DFT results

Q: What does r2SCAN shifted to the HSE06 gap give for CsHS2O7 (P-1)?
A: The refractive index n at 35° from [100] (λ = 589 nm) is 1.53, the index of refraction at 14° to the b-axis for a wavelength of 589 nm is 1.54 and the principal refractive index at 589 nm (axis inclined 22° to c) is 1.57.

Q: What does r2SCAN give for CaBe2Ge2-type HoIr2Si2 (remark: 4f levels left out)?
A: The calculated band gap with SOC is 0.00 eV.

Task: estimate the r2SCAN + spin-orbit coupling result for C2H4AgN5O5 (Cc).
Answer: r2SCAN E_g w/ SOC 3.15 eV

Q: What does r2SCAN give for YNi3P2 (C2/m)?
A: The reflectance at 450 nm is 41 %, the reflectance at 550 nm is 44 %, the reflectance at 633 nm is 46 % and the reflectance at 650 nm is 46 %.